With r²SCAN+rVV10, we obtain for MeOH adsorbed on hydroxylated hexagonal La2O3(0001), with 10.0 OH per nm² (molecular adsorbate, areal density 0.83 nm⁻²) (remark: one of several forms of this termination; the surface is metastable, as it has a lower form; a bond of the surface opens) a shortest bond from adsorbate O to surface La of 2.66 Å, a d_min(H···O) of O-H···O hydrogen bonds, adsorbate H to acceptor of 1.52 Å, a largest adsorption-induced change in O-H bond length of 0.062 Å, a largest adsorption-induced change in C-H bond length of 0.005 Å and a largest adsorption-induced change in C-O bond length of 0.001 Å.